First-principles data

With PBEsol, we obtain for ordered Cd0.25Zn0.75O [Amm2] a lattice constant a of 3.301 Å, a lattice constant b of 7.840 Å and a lattice constant c of 8.266 Å.

Calculations on Zr2W2C3 [R3m] with PBEsol yield a density of states within about 0.4 eV of the Fermi level of 0.382 states/eV per atom.

Calculations on the ordered SnS0.2Se0.8 (11-20) surface [R-3m] (d_slab = 4.2 Å) with PBEsol yield a theoretical smallest direct gap of 1.177 eV.

Calculations on a (10-10)-cut slab of platinum ditelluride (approximately 10 Å thick, with Se on the outermost Te sites) with PBEsol yield a density of states within about 0.2 eV of the Fermi level of 0.627 states/eV per atom.

With PBE, we obtain for the 4H-carborundum (10-10) surface [P63mc] (H-capped slab of thickness 8.0 Å) a distance between the film's outermost nuclei other than H of 7.115 Å and a shortest distance between two atoms other than H of 1.883 Å.

With PBEsol, we obtain for Mo substituting for V in Be2TaVB2 [P-6m2] (1 in 4) a lattice constant a of 3.208 Å, a lattice constant c of 6.202 Å, a mean distance from the doped site to its 12 nearest neighbours of 2.378 Å and a change in volume per atom of 1.100 %.

With r2SCAN, we obtain for the wurtzite indium monophosphide (11-20) surface (d_slab = 4.1 Å) an electron affinity of 3.50 eV. Experimentally, InP (F-43m) has an electron affinity of 4.4 eV (approximate value).

Calculations on a neutral S interstitial in 4H-ZnS [P63mc] (32-atom cell) with HSE06 yield a theoretical widest gap near the Fermi level of 2.525 eV and a theoretical gap between filled and empty levels of 2.525 eV. As measured, undoped ZnS (4H, P63mc) has a band gap of 3.85 eV.

With PBEsol, we obtain for ordered Si0.5Sn0.125Ge0.375 [P-43m] an energy of formation of 0.07 eV per atom.

Calculations on VFeSb [F-43m] with SevenNet-0 (machine-learned potential) yield a volume of 16.4 Å³ per atom.

With PBE, we obtain for the rhombohedral elemental antimony (11-20) surface [R-3m] (d_slab = 6.6 Å) an ionization potential of 4.68 eV.

Calculations on Sr2Pb2ZrSnTi2O12 [I4mm] with r2SCAN (remark: doubtful: it includes the strain energy of another functional's geometry) yield an energy of mixing from SrPbZrTiO6 and SrPbSnTiO6 in the P4mm structure of -5.470 meV/atom.

With PBEsol, we obtain for a substitutional silicon impurity at the gallium site (site 2 of 2) in In2Ga2As3Sb [R3m] (on 1 of 8 sublattice sites) a lattice constant a of 4.242 Å, a mean distance from the doped site to its 4 nearest neighbours of 2.472 Å and a change in volume per atom of 0.226 %.

Calculations on SnHf2SiO8 [P2] with LDA yield a theoretical band gap of 3.26 eV.

With PBE+D3, we obtain for Cd2Hg2TeSSe2 [Pm] a theoretical band gap of 0.00 eV.

Calculations on a neutral In vacancy in InAs [P3m1] (under +2% of biaxial strain in the (0001) plane, 36-atom cell, In-rich) with PBEsol (remark: doubtful) yield a defect formation energy of 3.49 eV.

With PBE, we obtain for the ordered AlP0.5As0.5 (11-20) surface [R3m] (d_slab = 6.0 Å) a theoretical smallest direct gap of 0.361 eV.

With LDA, we obtain for a neutral magnesium vacancy in magnesium monoxide (supercell size: 32 atoms, chemical potential limit: O-rich) (remark: doubtful: it includes the strain energy of another functional's geometry) a defect formation energy of 3.12 eV.

Calculations on the (11-20) surface of Cd2SeTe [R3m] (6.8 Å film) with GLLB-SC yield a theoretical band gap of 2.53 eV.

Calculations on Ca9SnGe2O3 [P-3m1] with SevenNet-l3i5 (machine-learned potential) yield a bulk modulus of 61 GPa.

Calculations on a neutral Se-on-Mo antisite (next to 6 S) in MoWS3Se [P3m1] (36-atom cell, from the pure elements) with MACE-MPA-0+D3(BJ) (machine-learned potential) yield a defect formation energy of 5.12 eV.

With revTPSS, we obtain for Pd3IrPt2Ge3 [Pm] a volume of 15.0 Å³ per atom.

Calculations on Sc3In2GaN6 [P2/m] with r2SCAN yield a mean electron mass of 0.53 electron masses.

Calculations on the (001) surface of LuNbO4 [P21] (10.7 Å film) with PBE yield a surface energy of 1.71 J/m².

Calculations on the (001) surface of PdNi [Pmmn] (21.6 Å film) with vdW-DF-cx (remark: doubtful: it includes the strain energy of another functional's geometry) yield a surface energy of 2.22 J/m².

With LDA, we obtain for the (110) surface of RuNiAl2 [P4/mmm] (4.2 Å film) a theoretical band gap of 0.00 eV.

With r2SCAN, we obtain for chromium orthoniobate [I-4m2] an energy of formation of -2.68 eV per atom.

With r2SCAN, we obtain for MgZn4Se3Te2 [Cm] an energy of formation of -0.83 eV per atom.

Calculations on a substitutional bismuth impurity at the mercury site (site 1 of 4) in ordered HgSe0.75Te0.25 [P3m1] (on 1 of 16 sublattice sites) with PET-OMat-S (machine-learned potential) yield a substitution energy of 0.32 eV.

Calculations on a neutral In vacancy in InGaN2 [P-4m2] (under -0.5% of biaxial strain in the (001) plane (on the ordered crystal's own axes), 32-atom cell) with PBE yield a theoretical gap between filled and empty levels of 0.056 eV.

With PBEsol, we obtain for a substitutional chlorine impurity at the oxygen site (next to 1 Ir and 2 Ti) in TiIrO4 [Cmmm] (on 1 of 16 sublattice sites) a lattice constant a of 6.563 Å, a lattice constant b of 6.384 Å, a lattice constant c of 3.122 Å, a mean distance from the doped site to its 3 nearest neighbours of 2.346 Å and a change in volume per atom of 3.053 %.

Calculations on a substitutional oxygen impurity at the nitrogen site (site 3 of 4) in GeSi2N4 [P21/m] (on 1 of 16 sublattice sites) with WC (remark: doubtful: it includes the strain energy of another functional's geometry) yield a substitution energy of 0.10 eV.